Within PBEsol, WAl2OF5 [I4mm] is found to have a ΔH_f of -1.76 eV per atom.
NbSn2PtS8 [P2/m] was studied in SCAN+rVV10 (remark: doubtful: it includes the strain energy of another functional's geometry), where its ΔH_f equals -0.61 eV per atom.